Calculated properties

r2SCAN+U run on LiMnP2O7 [C2] finished: size of the Mn NMR quadrupolar coupling C_Q = 37.3 MHz, highest nuclear quadrupole resonance frequency of manganese = 11.2 MHz, electric field gradient (EFG) V_zz at phosphorus nuclei = 5.57 ×10²¹ V/m², phosphorus electric field gradient (EFG) asymmetry parameter = 0.47
DFT-r2SCAN run on lithium zirconium oxide (Li8ZrO6) [R-3] finished: size of the O NMR quadrupolar coupling C_Q = 0.783 MHz, highest nuclear quadrupole resonance frequency of oxygen = 0.220 MHz
r2SCAN+rVV10 run on cesium bismuth zinc selenide (CsBiZnSe3) [P2_1/m] finished: size of the Bi NMR quadrupolar coupling C_Q = 72.5 MHz, highest nuclear quadrupole resonance frequency of bismuth = 12.0 MHz, electric field gradient (EFG) V_zz at zinc nuclei = -2.13 ×10²¹ V/m², zinc electric field gradient (EFG) asymmetry parameter = 0.58, size of the Zn NMR quadrupolar coupling C_Q = 6.27 MHz, highest nuclear quadrupole resonance frequency of zinc = 1.78 MHz
r2SCAN+rVV10 run on NbTe4Br [C2/c] finished: size of the Br NMR quadrupolar coupling C_Q = 160 MHz, highest nuclear quadrupole resonance frequency of bromine = 80.2 MHz